DFT results

r2SCAN+rVV10 run on Cu2CdGeTe2S2 (C2) finished: lattice thermal conductivity along the a axis at 300 K from the Boltzmann transport equation with r2SCAN = 3.76 W/m·K, κ_L along b at 300 K (r2SCAN, phonon BTE) = 3.88 W/m·K, r2SCAN BTE lattice thermal conductivity along c at 300 K = 3.92 W/m·K, phonon MFP at 50% of cumulative κ_L at 300 K from the Boltzmann transport equation with r2SCAN = 119.6 nm, κ_L (avg., isotopically pure, 300 K, r2SCAN-BTE) = 3.83 W/m·K, four-phonon (4ph) share of scattering among the phonons responsible for heat transport at 300 K from the Peierls–Boltzmann equation in r2SCAN = 15.0 %